Simulation summary

formula; case; method; remark; result
a-InGaZnO4 cooled at a rate of 270 × 10¹² K/s; "12 O atoms (those within 4 Å of the defect) at an O vacancy holding one H (charge +1; as H on metal; the missing O was bonded to 2 In and 2 Ga; nearest metals Ga at 1.9 Å, In at 2.2 Å, Ga at 2.6 Å, In at 2.8 Å and In at 3.5 Å)"; r²SCAN; "not checked against measurements; a learned potential made the glass; without the cell's charged background, about 0.2 eV higher per unit of positive charge"; mean initial-state O 1s binding-energy shift (relative to the same atoms without the defect) -0.02 eV
In-Ga-O in the amorphous phase (In:Ga at. ratio 2:1); "15 O atoms (those within 4 Å of the defect) at an O vacancy holding two H (charge 0; as two H on metals; the missing O was bonded to 3 In and 1 Ga; nearest metals Ga at 1.9 Å, In at 2.2 Å, In at 2.3 Å, In at 2.5 Å and In at 3.4 Å)"; r²SCAN; "not checked against measurements; a learned potential made the glass"; mean initial-state O 1s binding-energy shift (relative to the same atoms without the defect) 0.04 eV
amorphous indium gallium zinc oxide with an atomic ratio of In:Ga:Zn = 2:1:1; "11 O atoms (those within 4 Å of the defect) at interstitial H (charge -1; as H on metal; nearest metals Zn at 1.5 Å, Ga at 2.1 Å, In at 2.6 Å, In at 3.2 Å and Ga at 3.5 Å)"; r²SCAN; "not checked against measurements; a learned potential made the glass; usually not the lowest form at this charge; without the cell's charged background, about 0.2 eV higher per unit of positive charge"; mean initial-state O 1s binding-energy shift (relative to the same atoms without the defect) -0.09 eV
monoclinic HfO2(010) between Mo(110) electrodes; model's 48 O atoms bonded to three Hf in the monoclinic HfO2(010) in a stack; PBEsol on r2SCAN geometries; "atoms' shifts narrowly missed their lab check; one small model of the interface; the shift's zero is unsure by a few tenths of an eV"; "mean initial-state O 1s binding-energy shift (relative to the mean line 3 to 5.5 Å from the metal in the monoclinic HfO2(010)) -0.26 eV; lowest initial-state O 1s binding-energy shift (relative to the mean line 3 to 5.5 Å from the metal in the monoclinic HfO2(010)) -0.56 eV; highest initial-state O 1s binding-energy shift (relative to the mean line 3 to 5.5 Å from the metal in the monoclinic HfO2(010)) 0.14 eV"
amorphous indium gallium zinc oxide with an atomic ratio of In:Ga:Zn = 4:2:3; 96 O atoms, no defects, quench #2; r²SCAN; "not checked against measurements; a learned potential made the glass"; "mean initial-state O 1s binding-energy shift (of the 6 bonded to 4 In, relative to the mean of all) -0.03 eV; mean initial-state O 1s binding-energy shift (of the 6 bonded to 1 In and 2 Ga, relative to the mean of all) 0.29 eV; mean initial-state O 1s binding-energy shift (of the 3 bonded to 1 In, 2 Ga and 1 Zn, relative to the mean of all) 0.36 eV; mean initial-state O 1s binding-energy shift (of the 9 bonded to 1 In, 1 Ga and 1 Zn, relative to the mean of all) -0.17 eV; mean initial-state O 1s binding-energy shift (of the 5 bonded to 1 In, 1 Ga and 2 Zn, relative to the mean of all) 0.15 eV"
amorphous In-Ga-Zn oxide (In:Ga:Zn = 10:1:1); "10 O atoms (those within 4 Å of the defect) at interstitial H (charge -1; as H on metal; nearest metals In at 1.9 Å, In at 2.0 Å, Ga at 2.8 Å, Ga at 3.0 Å and In at 3.1 Å)"; r²SCAN; "not checked against measurements; a learned potential made the glass; usually not the lowest form at this charge; without the cell's charged background, about 0.2 eV higher per unit of positive charge"; mean initial-state O 1s binding-energy shift (relative to the same atoms without the defect) -0.15 eV
La-incorporated HfO2/SiO2 on Si(001); model's 4 O atoms bonded to four Hf in the amorphous HfO2 in a stack; PBEsol on HSE06 geometries; "atoms' shifts narrowly missed their lab check; one small model of the interface; includes this model's interface dipole"; "mean initial-state O 1s binding-energy shift (relative to the mean line inside the amorphous SiO2 on the channel's upper face) -0.35 eV; lowest initial-state O 1s binding-energy shift (relative to the mean line inside the amorphous SiO2 on the channel's upper face) -0.45 eV; highest initial-state O 1s binding-energy shift (relative to the mean line inside the amorphous SiO2 on the channel's upper face) -0.27 eV"
orthorhombic Hf0.5Zr0.5O2(100) on amorphous SiO2; model's 18 O atoms bonded to two Hf and one Zr in the orthorhombic Hf0.5Zr0.5O2 in a stack; PBEsol on HSE06 geometries; "atoms' shifts narrowly missed their lab check; one small model of the interface; the alloy is an ordered stand-in"; "mean initial-state O 1s binding-energy shift (relative to the mean line inside the orthorhombic Hf0.5Zr0.5O2) -0.16 eV; lowest initial-state O 1s binding-energy shift (relative to the mean line inside the orthorhombic Hf0.5Zr0.5O2) -0.51 eV; highest initial-state O 1s binding-energy shift (relative to the mean line inside the orthorhombic Hf0.5Zr0.5O2) 0.05 eV"
amorphous indium gallium zinc oxide with an atomic ratio of In:Ga:Zn = 1:3:2; "13 O atoms (those within 4 Å of the defect) at interstitial H (charge -1; as H on metal; nearest metals Zn at 1.6 Å, Ga at 2.2 Å, Zn at 2.7 Å, Ga at 2.9 Å and In at 3.0 Å)"; r²SCAN; "not checked against measurements; a learned potential made the glass; usually not the lowest form at this charge; without the cell's charged background, about 0.2 eV higher per unit of positive charge"; mean initial-state O 1s binding-energy shift (relative to the same atoms without the defect) -0.02 eV
amorphous indium gallium zinc oxide with an atomic ratio of In:Ga:Zn = 1:3:6; "11 O atoms (those within 4 Å of the defect) at interstitial H (charge -1; as H on metal; nearest metals Ga at 1.6 Å, Zn at 1.9 Å, Ga at 2.5 Å, Zn at 3.2 Å and Zn at 3.5 Å)"; r²SCAN; "not checked against measurements; a learned potential made the glass; usually not the lowest form at this charge; without the cell's charged background, about 0.2 eV higher per unit of positive charge"; mean initial-state O 1s binding-energy shift (relative to the same atoms without the defect) -0.28 eV
amorphous Ga2O3; "14 non-hydroxyl O atoms (those within 4 Å of the defect) at interstitial H (charge -1; as a hydroxyl; nearest metals Ga at 2.2 Å, Ga at 2.7 Å, Ga at 3.0 Å, Ga at 3.2 Å and Ga at 3.3 Å)"; r²SCAN; "not checked against measurements; a learned potential made the glass; metals trap two of the electrons, and in HSE06 such forms are almost never as stable as charge +1; includes a lasting rearrangement of the glass; without the cell's charged background, about 0.2 eV higher per unit of positive charge"; mean initial-state O 1s binding-energy shift (relative to the same atoms without the defect) -0.22 eV
amorphous Ta2O5 between TiN(001) electrodes; model's 2 O atoms bonded to one Ta and one Ti in the amorphous Ta2O5 in a stack; PBEsol on r2SCAN geometries; "atoms' shifts narrowly missed their lab check; one small model of the interface; the shift's zero is unsure by a few tenths of an eV"; "mean initial-state O 1s binding-energy shift (relative to the mean line 3 to 5.5 Å from the metal in the amorphous Ta2O5) -0.36 eV; lowest initial-state O 1s binding-energy shift (relative to the mean line 3 to 5.5 Å from the metal in the amorphous Ta2O5) -0.47 eV; highest initial-state O 1s binding-energy shift (relative to the mean line 3 to 5.5 Å from the metal in the amorphous Ta2O5) -0.26 eV"